We ran r²SCAN on Pb3Ge2S3Se2 (R3m) and found that its harmonic mean of the directional hole effective masses is 0.196 m_e.

We ran r2SCAN+rVV10 on KAlO2 (Pna21) and found that its enthalpy of formation is -2.84 eV atom⁻¹. Measurements on KAlO2 (Pbca) find a formation enthalpy of -1141 kJ/mol (298 K).

When MnNiPtAl (F-43m) is calculated with HSE06 (remark: doubtful: the run may have ended in a false, metastable or unconverged electronic or spin state), the lowest zone-centre optic mode frequency (negative when imaginary) is 152.1 1/cm.

We ran MACE-MPA-0 (machine-learned potential) on BaSr2SnC (P4/mmm) (remark: doubtful: it relaxed to a cell whose proportions differ from the given one's by over 8%) and found that its lowest zone-centre optic mode frequency (negative when imaginary) is -44.51 1/cm.